{"formula": "boron nitride", "sg": "F-43m, #216", "case": "intrinsic stacking fault (ISF) on (111), 3% out-of-plane tensile strain, with work against the resulting constant stress counted in the energy", "xc": "LDA on r2SCAN geometries", "remark": "not checked against measurements", "fault energy [mJ/m²]": 91.8}
{"formula": "silicon carbide", "sg": "P6_3mc, #186", "case": "double Shockley-type stacking fault (DSSF) with Zhdanov notation (6,2) on (0001), 4H crystal, layers counted towards the silicon face in Zhdanov notation, mobile electrons at 10×10²⁰ e⁻/cm³", "xc": "HSE06 on r2SCAN geometries", "remark": "not checked against measurements; the cell has little or no gap", "fault energy [mJ/m²]": -203}
{"formula": "InN", "sg": "P63mc", "case": "inversion domain boundary of the type IDB* on (10-10), with 2×10²⁰ free holes per cm³", "xc": "r2SCAN meta-GGA", "remark": "not checked against measurements", "fault energy [mJ/m²]": 209}
{"formula": "titanium aluminide", "sg": "P4/mmm, #123", "case": "(100) APB, displacement vector 1/2[011]", "xc": "PBEsol on r2SCAN geometries", "remark": "the same calculation in r2SCAN missed its lab check", "fault energy [mJ/m²]": 314}
{"formula": "Pt3Ti", "sg": "Pm-3m", "case": "coherent twin boundary on (111)", "xc": "RPBE on r2SCAN geometries", "remark": "not checked against measurements", "fault energy [mJ/m²]": -42.0}
{"formula": "I2 stacking fault on (0001) in a random wurtzite Ga0.917Sc0.083N alloy", "case": "no segregation", "xc": "PBEsol on r2SCAN geometries", "remark": "the same calculation in r2SCAN missed its lab check", "fault energy [mJ/m²]": 80.1}
{"formula": "aluminum nitride", "sg": "P6_3mc, #186", "case": "(10-10) inversion domain boundary with the IDB* structure, ε⊥ = −3% (tension positive), energies as enthalpies at the resulting constant normal stress", "xc": "r2SCAN meta-GGA", "remark": "not checked against measurements", "fault energy [mJ/m²]": 277}
{"formula": "zinc sulphide", "sg": "F-43m, #216", "case": "(110) APB, with in-plane displacement from the ideal configuration, biaxial strain ε∥ = +2%", "xc": "HSE06 on r2SCAN geometries", "remark": "not checked against measurements", "fault energy [mJ/m²]": 2429}
{"formula": "Al", "sg": "Fm-3m", "case": "coherent twin boundary on (111), under 3% compressive strain along the plane's normal, counting the work against that constant stress", "xc": "RPBE on r2SCAN geometries", "remark": "not checked against measurements", "fault energy [mJ/m²]": 65.2}
{"formula": "molybdenum", "sg": "Im-3m, #229", "case": "(112) coherent twin boundary, 3% out-of-plane tensile strain, with work against the resulting constant stress counted in the energy", "xc": "LDA on r2SCAN geometries", "remark": "not checked against measurements", "fault energy [mJ/m²]": 497}
{"formula": "CdTe", "sg": "F-43m", "case": "antiphase boundary on (110), after sliding sideways from the ideal structure, with 2×10²⁰ free holes per cm³", "xc": "LDA on r2SCAN geometries", "remark": "not checked against measurements", "fault energy [mJ/m²]": 883}
{"formula": "indium(III) phosphide", "sg": "F-43m, #216", "case": "(110) APB, with in-plane displacement from the ideal configuration, biaxial strain ε∥ = +2%", "xc": "r2SCAN meta-GGA", "remark": "not checked against measurements", "fault energy [mJ/m²]": 443}